First-principles data

Task: estimate the r2SCAN+rVV10 result for Y5Rh2Te2 [#64].
Answer: spontaneous magnetization 0.050 T and spin polarisation at the Fermi level 18 %

Q: What does r2SCAN give for YZr8 [#139]?
A: The L* is 79, the CIE 1976 a* coordinate is 2, the b* coordinate in CIELAB colour space is 2 and the C* value in CIELAB color space is 3.